DFT results

| compound | space group | case | theory | remark | electron affinity χ [eV] | measured |
|---|---|---|---|---|---|---|
| LiSbTe₂ (112̄0) surface | No. 164 | 4.3-Å-thick slab | HSE06@PBE | - | 3.37 | - |
| delta-GaSe | No. 186 | freestanding sheet, 2 layers thick | DFT-LDA | - | 4.39 | GaSe (phase not stated): electron affinity 3.35 eV |
| In₂TaNbP₄Br₄ | - | freestanding sheet | GGA-PBEsol | doubtful | 5.49 | - |
| GaAl3As4 | Cm | (010) surface, 8.0 Å film | HSE06@PBE | - | 3.54 | - |